First-principles data

formula & case & theory & remark & initial-state chemical shift of the O 1s binding energy from its mean in the defect-free film [eV] & initial-state contribution to the O 1s binding energy shift, referenced to the same atom with no defect present [eV] \\
\hline
In-Ga-O in the amorphous phase (In:Ga at. ratio 2:1) & O atom (bonded to 1 In and 2 Ga; 2.55 Å from the defect) at an O vacancy holding one H (charge -1; as H on metal; the missing O was bonded to 4 In; nearest metals In at 2.1 Å, In at 2.2 Å, In at 2.3 Å, In at 2.4 Å and Ga at 2.7 Å) & r²SCAN & not checked against measurements; a learned potential made the glass; it may ionize in a larger cell; metals trap two of the electrons, and in HSE06 such forms are almost never as stable as charge +1; without the cell's charged background, about 0.2 eV higher per unit of positive charge; with the core hole its sign may differ & 0.17 & 0.04 \\
In-Zn-O in the amorphous phase (In:Zn at. ratio 2:1) & O atom (bonded to 3 In and 1 Zn; 3.33 Å from the defect) at an O vacancy with one H 3.8 Å away (charge -1; as H on metal; the missing O was bonded to 3 In and 1 Zn; the metals nearest to the vacant site are Zn at 1.8 Å, In at 1.8 Å, In at 2.2 Å, Zn at 2.9 Å and In at 3.2 Å) & r²SCAN & not checked against measurements; a learned potential made the glass; it may ionize in a larger cell; metals trap two of the electrons, and in HSE06 such forms are almost never as stable as charge +1; without the cell's charged background, about 0.2 eV higher per unit of positive charge; with the core hole its sign may differ & 0.07 & 0.12 \\